Simulation summary

monoclinic GaInS₃ (space group Cm, #8), (010) slab, film 3.8 angstroms in thickness; DFT-PBE; mean nearest-neighbour distance: 2.270 angstrom; extent of the slab's atomic coordinates along the surface normal: 2.632 angstrom; minimum interatomic distance: 2.229 angstrom
tetragonal ZnBeO₂ (space group I-42d, #122), (110) slab, film 4.6 angstroms in thickness; SevenNet-0 (machine-learned potential); surface energy γ: 1.0 J m⁻²
Cd3S2Se (space group P3m1), neutral S vacancy (site 2 of 2), 24-atom cell; DFT-PBE; calculated largest gap near EF: 1.072 eV; calculated HOMO-LUMO gap: 1.072 eV
monoclinic Al₂AgNi (space group C2/m, #12), (010) slab, film 7.1 angstroms in thickness; vdW-DF; density of electronic states g(E) within roughly 0.2 eV on either side of the Fermi level: 0.653 states/eV per atom
rhombohedral FeNi (space group R-3m, #166), (10-10) slab, film 5.7 angstroms in thickness; DFT-PBEsol; density of electronic states g(E) within roughly 0.2 eV on either side of the Fermi level: 1.135 states/eV per atom; spin polarization near the Fermi level: -71.09 %; maximum site-projected spin moment: 2.848 μ_B
HfRh3 (space group Pm-3m), (111) surface, 6.8 Å film; DFT-PBE; vacuum work function: 4.7 eV
monoclinic ordered Sn₀.₂₅Ge₀.₇₅Se₀.₅Te₀.₅ (space group Pm, #6), neutral missing Ge atom (site 1 of 3), 32-atom simulation cell, with respect to the elemental phases; RPBE (remark: doubtful: it includes the strain energy of another functional's geometry); formation energy: 0.5 eV
monoclinic RuMnP₂ (space group P2₁/m, #11), (001) slab, film 6.0 angstroms in thickness; DFT-PBEsol (remark: doubtful); density of electronic states g(E) within roughly 0.2 eV on either side of the Fermi level: 1.138 states/eV per atom
trigonal NbHf₅CN₅ (space group P3m1, #156), Zr on the Hf site (site 4 of 5), 1/15 substitution; DFT-PBE; substitution energy E_sub: 0.0 eV
tetragonal NiFe₅CoMn (space group P4/mmm, #123); revPBE; magnetization M: 2.1 μ_B/atom
orthorhombic Ba₃P₄ (space group Fdd2, #43), (010) slab, film 18.3 angstroms in thickness; PBE+D4; calculated energy gap: 0.5 eV
tetragonal LaSi₂TaO₈ (space group I-4m2, #119); MACE-MPA-0 (machine-learned potential); c44: 54.83 GPa
monoclinic Al₅In₂AsSb₃P₃ (space group Cm, #8); DFT (LDA); electron band mass: 0.11 m_e
triclinic ordered Ga₀.₅Al₀.₅N (space group P1, #1), C on the N site (site 3 of 6), 1/12 substitution; DFT (r2SCAN); cell parameter a: 3.170 angstrom; b: 5.126 angstrom; c lattice constant: 8.339 angstrom; average nearest-neighbor distance at the 4-coordinate dopant site: 1.972 angstrom; change in average atomic volume: 1.460 %
TaSiC2 (space group P3m1), As substituting for C (next to 3 Si and 1 Ta), 1 in 18; DFT-PBE; density of electronic states g(E) within roughly 0.4 eV on either side of the Fermi level: 0.353 states/eV per atom
9R-zinc sulfide; DFT (LDA); cell parameter a: 3.741 angstrom; c lattice constant: 27.60 angstrom; crystal density: 4.354 g cm⁻³; mean nearest-neighbour distance: 2.293 angstrom; minimum interatomic distance: 2.292 angstrom; vs experiment: a = 3.82, c = 28.08 Å (9R, hexagonal axes), density = 4.13 g/cm³ (matraite (3R), calculated from cell for pure ZnS, X-ray)